When Ru substituting for Al (site 2 of 2) in D022 TiAl3 [I4/mmm] (1 in 27) is calculated with DFT-LDA, the density of states within about 0.4 eV of the Fermi level is 0.522 states/eV per atom. We ran rev-vdW-DF2 on a platinum dopant on a nickel site (Pt(Ni)) in Mn1 N2 Ni1 [No. 122] (on 1 of 8 sublattice sites) and found that its density of states within about 0.4 eV of the Fermi level is 0.705 states/eV per atom. We ran HSE06 hybrid DFT on a neutral yttrium vacancy defect (Vac(Y)) in Ga1 Si2 Y2 [No. 127] (simulation box of 30 atoms) and found that its density of states within about 0.4 eV of the Fermi level is 0.322 states/eV per atom. We ran r2SCAN meta-GGA on Al2 Rh1 Ru3 Ti2 [No. 25] and found that its density of states within about 0.4 eV of the Fermi level is 0.332 states/eV per atom. We ran TASK on a neutral carbon interstitial (C(i)) in Au6 Pd7 Sn3 [No. 123] (simulation box of 32 atoms) and found that its density of states within about 0.4 eV of the Fermi level is 0.320 states/eV per atom. We ran HSE06 hybrid DFT on Al6 Hf3 Sc1 Zn2 [No. 160] and found that its density of states within about 0.4 eV of the Fermi level is 0.386 states/eV per atom. We ran DFT-LDA on As1 Mn1 Se1 [No. 14] and found that its density of states within about 0.4 eV of the Fermi level is 0.693 states/eV per atom, its spin polarisation near the Fermi level is -47.08 % and its largest spin moment on one atom is 1.021 μB. We ran r2SCAN+D3(BJ) on Pt4 S1 Se9 V1 [No. 156] and found that its density of states within about 0.4 eV of the Fermi level is 0.287 states/eV per atom, its spin polarisation near the Fermi level is 55.16 % and its largest spin moment on one atom is 1.646 μB.